DFT results

At the HSE06 ΔSCF on r2SCAN+rVV10 geometries level, a C atom (in C2H6, which has no bond to the surface; bonded to 3 H and C; one of 2 alike) of reacted InMe3 (split into CH3ClIn (with Cl from the slab, on Si) and C2H6 (with no bond to the surface)) on Cl/Si<sub>0.5</sub>Ge<sub>0.5</sub>(100)-(2×1) with two Cl per dimer, one on each atom (coverage 0.82 per nm²) (remark: not checked against measurements; one random arrangement of the alloy; other products may be lower) shows a C 1s core-level shift (CLS) referenced to C with 3 H and one In as bonded neighbors in the free TMIn molecule of 0.32 eV.
According to HSE06 ΔSCF on r2SCAN+rVV10 geometries, a C atom (in C6H16NSi; bonded to H, N and 2 C; one of 2 alike) of reacted SiH3(NiPr2) (split into C6H16NSi (on Hf and O) and H (on Hf)) on bare (001) surface of monoclinic HfO<sub>2</sub> (coverage 0.95 per nm²) (remark: not checked against measurements; the surface is metastable, as it has a lower form; other products may be lower) has a core-level C 1s binding-energy shift (relative to C bonded to H, N and 2 C in gaseous SiH3(NiPr2)) of -0.08 eV.
At the HSE06 ΔSCF on r2SCAN geometries level, a complex of silicon-site magnesium and carbon-site fluorine in 4H-carborundum (4H polytype, charge -1, on the C site with 4 Si at 1.89 Å and the Si site with 4 C at 1.89 to 1.90 Å, atom: C with 3 Si at 1.81 to 1.82 Å and 1 Mg at 2.06 Å, 2.1 Å from the defect) (remark: such values missed their lab check) shows a C 1s BE shift referenced to the same crystallographic site in the pristine host of -1.65 eV and a C 1s XPS chemical shift vs. the mean of all carbon sites in the defect-free crystal of -1.62 eV.
At the r2SCAN ΔSCF on r2SCAN+rVV10 geometries level, a C atom (in C12H33N4Ti; bonded to 3 H and C; one of 4 alike) of reacted Ti(NEtMe)4 (turned into C12H33N4Ti (with H from the slab, on O)) on α-cristobalite SiO2(101) with 4.9 single silanols per nm² (coverage 0.61 per nm²) (remark: not checked against measurements; other products may be lower) shows a core-level C 1s binding-energy shift (relative to C bonded to 3 H and C in gaseous Ti(NEtMe)4) of 0.14 eV.
At the RPBE ΔSCF on r2SCAN+rVV10 geometries level, a C atom (bonded to 3 H and Al; one of 2 alike) of intact adsorbed AlMe2(OiPr) on clean Cu(111) (coverage 0.67 per nm²) (remark: not checked against measurements) shows a C 1s core-level shift vs. C bonded to 3 H and Al in gaseous AlMe2(OiPr) (adsorbate-free surface work function added) of -2.04 eV.
At the HSE06 ΔSCF on r2SCAN+rVV10 geometries level, a C atom (bonded to 3 H and C; one of 3 alike) of intact adsorbed tBuOH on amorphous Al<sub>2</sub>O<sub>3</sub> surface at a coverage of 7.2 OH per nm² (coverage 0.90 per nm²) (remark: not checked against measurements; one small patch, and a learned potential made the glass; the surface is metastable, as it has a lower form) shows a core-level C 1s binding-energy shift (relative to C bonded to 3 H and C in gaseous tBuOH) of 0.28 eV.
According to r2SCAN ΔSCF on r2SCAN+rVV10 geometries, a C atom (in C7H9; bonded to H and 2 C, and to Ir of the surface; one of 2 alike) of the adsorbed product of the step Ru(EtCp)2 → Ru(EtCp)* + EtCp* on (2×2) phase of fcc-site O on Ir(111) at 1/4 ML coverage (coverage 0.98 per nm²) (remark: not checked against measurements; the product may have lower forms) has a core-level C 1s binding-energy shift (relative to C bonded to H, 2 C and Ru in gaseous Ru(EtCp)2, the lower in binding energy of 2 such, after adding the adsorbate-free surface's work function) of -0.40 eV, an initial-state part of the C 1s shift (relative to C bonded to H, 2 C and Ru in gaseous Ru(EtCp)2, the lower in binding energy of 2 such, after adding the adsorbate-free surface's work function) of 1.83 eV and a final-state (screening) part of the C 1s shift (relative to C bonded to H, 2 C and Ru in gaseous Ru(EtCp)2, the lower in binding energy of 2 such, after adding the adsorbate-free surface's work function) of -2.23 eV.
According to r2SCAN ΔSCF on r2SCAN+rVV10 geometries, a C atom (in a molecule with no bond to the surface; bonded to 2 H and 2 C; one of 2 alike) of intact adsorbed BuNH2 on OH/H-terminated Si(100)-(2×1) (one of each per dimer, all OH on the same side of the dimer row) (coverage 0.85 per nm²) (remark: not checked against measurements; the surface is metastable, as it has a lower form) has a core-level C 1s binding-energy shift (relative to C bonded to 2 H and 2 C in gaseous BuNH2, a mean over 2 such atoms) of -0.97 eV, an initial-state part of the C 1s shift (relative to C bonded to 2 H and 2 C in gaseous BuNH2, a mean over 2 such atoms) of 0.16 eV and a final-state (screening) part of the C 1s shift (relative to C bonded to 2 H and 2 C in gaseous BuNH2, a mean over 2 such atoms) of -1.13 eV.
According to PBEsol ΔSCF on r2SCAN+rVV10 geometries, a C atom (in C7H11NZr; bonded to 3 H and N; one of 2 alike) of the adsorbed product of the step O-H* + O-Zr(C5H5)(NMe2)2* → (O)2Zr(C5H5)(NMe2)* + HNMe2 (earlier: ZrCp(NMe2)3 binds at O-H and loses NMe2 as HNMe2) on hydroxylated hexagonal La<sub>2</sub>O<sub>3</sub>(0001) (10.0 OH/nm²) (coverage 0.83 per nm²) (remark: not checked against measurements; one of several forms of this termination; the surface is metastable, as it has a lower form; the product may have lower forms; a little less sure, as it converged slowly) has a C 1s BE shift vs. C bonded to 3 H and N in ZrCp(NMe2)3(g) of -1.86 eV.
At the PBEsol ΔSCF on r2SCAN+rVV10 geometries level, a C atom (bonded to H and 2 C; C-C 1.41 to 1.42 Å) of intact adsorbed Pt(MeCp)Me3 on amorphous InGaZnO<sub>4</sub> surface at a coverage of 6.9 OH per nm² (coverage 0.86 per nm²) (remark: not checked against measurements; one small patch, and a learned potential made the glass; the surface is metastable, as it has a lower form; partly dissociated, with a bond stretched by over 18%; a bond of the surface opens) shows a core-level C 1s binding-energy shift (relative to C bonded to H, 2 C and Pt in gaseous Pt(MeCp)Me3, 1.41, 1.43 and 2.33 Å from its heavy neighbours) of -1.40 eV.
At the r2SCAN ΔSCF on r2SCAN+rVV10 geometries level, a C atom (in C6H14N; bonded to H, N and 2 C; one of 2 alike) of the adsorbed product of the step SiH3(NiPr2) → SiH3* + NiPr2* on clean Co(0001) (coverage 1.19 per nm²) (remark: not checked against measurements; the product may have lower forms) shows a core-level C 1s binding-energy shift (relative to C bonded to H, N and 2 C in gaseous SiH3(NiPr2), after adding the adsorbate-free surface's work function) of -1.15 eV, an initial-state part of the C 1s shift (relative to C bonded to H, N and 2 C in gaseous SiH3(NiPr2), after adding the adsorbate-free surface's work function) of 1.38 eV and a final-state (screening) part of the C 1s shift (relative to C bonded to H, N and 2 C in gaseous SiH3(NiPr2), after adding the adsorbate-free surface's work function) of -2.53 eV.
At the r2SCAN ΔSCF on r2SCAN+rVV10 geometries level, a C atom (bonded to 3 H and Ga; C-Ga 2.00 Å; one of 2 alike) of intact adsorbed GaMe3 on hydroxylated m-ZrO<sub>2</sub>(-111) at a bridging OH coverage of 4.5 nm⁻² (coverage 0.75 per nm²) (remark: not checked against measurements; a bond of the surface opens) shows a ΔBE(C 1s) vs. C bonded to 3 H and Ga in GaMe3(g) of -1.74 eV, an initial-state term of the C 1s core-level shift versus C with 3 H and Ga neighbours in GaMe3 vapour of -0.38 eV and a final-state part of the C 1s binding-energy shift vs. C bonded to 3 H and Ga in gas-phase TMGa of -1.36 eV.
At the PBEsol ΔSCF on r2SCAN+rVV10 geometries level, a C atom (bonded to H, N and C; one of 2 alike) of intact adsorbed pyridine on hydroxyl-terminated wurtzite ZnO(0001) with bridging OH at a surface density of 5.6 nm⁻² (coverage 0.92 per nm²) (remark: not checked against measurements; the slab has an unscreened polarization field; a bond of the surface opens; less sure, as electrons probably drifted into a level that the hole pulls down) shows a ΔBE(C 1s) relative to C bonded to H, N and C in gaseous pyridine of -1.61 eV.
At the RPBE ΔSCF on r2SCAN+rVV10 geometries level, a C atom (in CH4, which has no bond to the surface; bonded to 4 H) of reacted AlMe2(OiPr) (split into C4H10AlO (on Ru) and CH4 (with H from the slab, with no bond to the surface)) on Ru(0001), with a full layer of H in fcc hollows (coverage 0.99 per nm²) (remark: not checked against measurements; other products may be lower; the hole is probably overscreened in this small cell) shows a C 1s core-level shift vs. C bonded to 3 H and Al in gaseous AlMe2(OiPr) (adsorbate-free surface work function added) of -0.06 eV.
At the PBEsol ΔSCF on r2SCAN+rVV10 geometries level, a C atom (in C6H18HfN3; bonded to 3 H and N; C-N 1.45 Å) of the adsorbed product of the step Hf(NMe2)4 → Hf(NMe2)3* + NMe2* on clean Mo(110) (coverage 0.89 per nm²) (remark: not checked against measurements; the product may have lower forms; the hole is probably overscreened in this small cell; a charge-transfer final state, so the main line may lie higher) shows a core-level C 1s binding-energy shift (relative to C bonded to 3 H and N in gaseous Hf(NMe2)4, a mean over 8 such atoms, after adding the adsorbate-free surface's work function) of -0.35 eV.
At the PBEsol ΔSCF on r2SCAN+rVV10 geometries level, a C atom (in C2H6Al; bonded to 3 H and Al; C-Al 2.00 Å) of the adsorbed product of the step O-H* + AlMe3 → O-AlMe2* + CH4 on (010)-oriented β-Ga<sub>2</sub>O<sub>3</sub> with a hydroxylated surface (terminal OH: 5.8 × 10¹⁴ cm⁻², bridging OH: 5.8 × 10¹⁴ cm⁻²) (coverage 0.73 per nm²) (remark: not checked against measurements; the product may have lower forms) shows a chemical shift of the carbon 1s binding energy relative to carbon bound to 3 H and Al in vapour-phase trimethylaluminium of -1.83 eV.